First-principles data

At the a test of r2SCAN+U's magnetic order (no splitting calculated) level, Na2Mn(SO4)2 (C2/c, no. 15) shows a mean altermagnetic splitting in HSE06 of 0.000 eV. At the HSE06 level, Co2O(AsO4) (C2/c, no. 15) shows a mean altermagnetic splitting in HSE06 of 0.064 eV. According to a test of r2SCAN+U's magnetic order (no splitting calculated), Li5Fe3Ti2O10 (P1, no. 1) has a mean altermagnetic splitting in HSE06 of 0.000 eV. At the a test of r2SCAN's magnetic order (no splitting calculated) level, SrLaFeRuO6 (P21) shows a mean altermagnetic splitting in HSE06 of 0.000 eV. According to HSE06, Mg3V5O8 (P42/mmc, no. 131) has a mean altermagnetic splitting in HSE06 of 0.075 eV. According to a study of an altermagnet's splitting in HSE06 (with r2SCAN+U's k-mesh correction), MnNbO4 (I41md) (remark: from a coarse k-mesh) has a mean altermagnetic splitting in HSE06 of 0.101 eV. At the a study of an altermagnet's splitting in HSE06 (with r2SCAN+U's k-mesh correction) level, CoF3 (cobalt(III) fluoride) (C2/c, no. 15) (remark: from a coarse k-mesh) shows a mean altermagnetic splitting in HSE06 of 0.056 eV. According to HSE06, CuFe2O2F4 (P42/mnm, no. 136) has a mean altermagnetic splitting in HSE06 of 0.094 eV. According to HSE06, Cu2V2O7 (Fdd2) has a mean altermagnetic splitting in HSE06 of 0.015 eV. According to a test of r2SCAN+U's magnetic order (no splitting calculated), MgNi4O8 (R-3m, no. 166) (remark: not an altermagnet) has a mean altermagnetic splitting in HSE06 of 0.000 eV. According to a study of an altermagnet's splitting in HSE06 (with r2SCAN+U's k-mesh correction), MnPd2F6 (P42/mnm, no. 136) (remark: from a coarse k-mesh) has a mean altermagnetic splitting in HSE06 of 0.032 eV. According to a test of r2SCAN's magnetic order (no splitting calculated), alpha-gadolinium molybdate (remark: not an altermagnet, but too close in energy to one to be ranked) has a mean altermagnetic splitting in HSE06 of 0.000 eV.